{"compound": "8-formula-unit perovskite BaZrO₃ cell containing 1 Zn in place of Zr and 1 vacant O site", "system": "lowest-energy configuration found, relaxed to zero stress, space group Cm", "method": "PBEsol", "remark": "not checked against measurements", "lowest zone-center optical phonon (39-atom cell, no LO-TO splitting) [cm-1]": 33, "highest zone-center optical phonon (39-atom cell, no LO-TO splitting) [cm-1]": 792}